Simulation summary

At the DFT-LDA level, CoNiGeSi [Pm] (-1% (001) biaxial strain) shows a volume of 11.9 Å³/atom.
According to SevenNet-0 (machine-learned potential), Ba3HfF10 [Pmmm] has a formation energy of -3.78 eV/atom.
At the DFT (PBE) level, Sr<sub>2</sub>GaMnO<sub>5</sub>F [Pmmm] (sheared by +1.5% between the [100] and [001] axes) (remark: not the ground state) shows a magnetic moment of 0.30 μB/atom.
At the DFT (PBEsol) level, ZrSe2 [P42/nmc] shows a volume of 23.2 Å³/atom.